Computed values

We ran r2SCAN+SOC on a neutral Au vacancy in BaCaMgAu2 [I-4m2] (25-atom cell) and found that its DOS near EF (about ±0.4 eV) is 0.604 states/eV per atom. When Hf2S8VZr [P2/m] is calculated with HSE06+D3(BJ), the DOS near EF (about ±0.4 eV) is 0.024 states/eV per atom, the electron spin polarization in an energy window around EF is 59.77 % and the maximum spin magnetic moment on a single atom is 1.101 μ_B. When Ag substituting for Si in TiSi2 [P3212] (1 in 18) is calculated with vdW-DF, the DOS near EF (about ±0.4 eV) is 0.534 states/eV per atom. We ran r2SCAN+rVV10 on NbNiSi [P4/nmm] and found that its DOS near EF (about ±0.4 eV) is 0.658 states/eV per atom.